DFT results

We ran rev-vdW-DF2 on adsorbed [Ru(acac)2] on the (10-15) surface of ruthenium (acac: acetylacetonate) and found that its net Bader charge of the adsorbate is -1.02 e, its adsorbate-induced work function change, one adsorbate per 1.69 nm² is -0.68 eV and its highest-frequency harmonic mode of the adsorbate is 3063 cm-1.